DFT results

Compound; Space group; Case; Method; Remark; Energy of substitution [eV]
Ga2S2Te; I41md; Se substituting for Te, 1 in 6; BEEF-vdW; doubtful: it includes the strain energy of another functional's geometry; -0.32
InGa3P4; Amm2; germanium at the phosphorus position (next to 4 Ga), 1 in every 16 substituted; r2SCAN; -; 1.55
LaTaGe; P4/nmm; silicon at the germanium position, 1 in every 8 substituted; BEEF-vdW; doubtful: it includes the strain energy of another functional's geometry; -0.05
MgAl2Se4; -; Cd substituting for Al in a sheet, 1 in 8; r2SCAN; -; 1.63
VCr2AlB4; Pmmm; zirconium at the vanadium position, 1 in every 4 substituted; PBEsol; -; 0.95
PtAg3; Pm-3m; cadmium at the silver position, 1 in every 24 substituted; PBEsol; -; -0.78
Cd2ZnSe3; Imm2; gallium at the cadmium position, 1 in every 10 substituted; PBEsol; -; 0.85
TiTa5Al2C4; P-3m1; Sc substituting for Ta (site 2 of 3), 1 in 20; r2SCAN; -; -0.19
Mg2Ge2PAs3; C2; Si substituting for Ge, 1 in 8; LDA; doubtful: it includes the strain energy of another functional's geometry; -0.34
SrYCuSe3; Cmcm; zinc at the copper position, 1 in every 6 substituted; HSE06; doubtful: it includes the strain energy of another functional's geometry; 0.99
Sc2InC; R-3m; Sn substituting for In, 1 in 7; LDA; doubtful: it includes the strain energy of another functional's geometry; -0.57
Mg2SiO4; Cmc21; Ir substituting for Mg (4-fold site), 1 in 12; r2SCAN; doubtful; 7.44
Ni3In2Se2; R-3m; Al substituting for Ni, 1 in 12; r2SCAN+rVV10; -; 0.17
α-Gd2S3; -; arsenic at the sulfur position (site 3 of 3), 1 in every 24 substituted; SCAN+rVV10; doubtful: it includes the strain energy of another functional's geometry; 3.01
Mg3Y3AgCuZn; P3; Al substituting for Zn, 1 in 6; BEEF-vdW; doubtful: it includes the strain energy of another functional's geometry; -0.14
MnPtNi2N; P4/mmm; cadmium at the manganese position, 1 in every 8 substituted; SevenNet-0 (machine-learned potential); -; 1.79
V3Mo; Fm-3m; niobium at the molybdenum position, 1 in every 8 substituted; PBEsol; -; 0.54
Ba2TiNbO6; Fm-3m; platinum at the titanium position, 1 in every 4 substituted; PBEsol; -; 7.89
Hf3Nb4C2N5; P1; selenium at the nitrogen position (site 3 of 5), 1 in every 10 substituted; GAM; doubtful: it includes the strain energy of another functional's geometry; 4.07
Gd3InO6; Cmc21; mercury at the indium position, 1 in every 4 substituted; PBEsol; -; 3.59
PtIn2; Fm-3m; Ru substituting for In, 1 in 16; BLYP; doubtful: it includes the strain energy of another functional's geometry; 1.56
4H-ZnS; -; iodine at the sulfur position (site 2 of 2), 1 in every 16 substituted; r2SCAN+rVV10; doubtful: it includes the strain energy of another functional's geometry; 2.92
TaWV2S8; P-6m2; nitrogen at the sulfur position (site 4 of 4), 1 in every 24 substituted; HSE06+D3(BJ); doubtful: the run may have ended in a false, metastable or unconverged electronic or spin state; 2.50
Sc2Se; P-3m1; iodine at the selenium position, 1 in every 9 substituted; HSE06; -; 2.36